When C12H24N2S2 (No. 2) (at 4.5 GPa) is calculated with HISS (remark: doubtful), the hole mass (harmonic mean over directions) is 3.068 m_e. When SiO2 (P6322) (-0.8% uniaxial strain along [0001]) is calculated with r2SCAN, the hole mass (harmonic mean over directions) is 1.660 m_e, the energy relative to the unstrained cell is 0.750 meV/atom and the uniaxial stress, positive in tension is -1.838 GPa.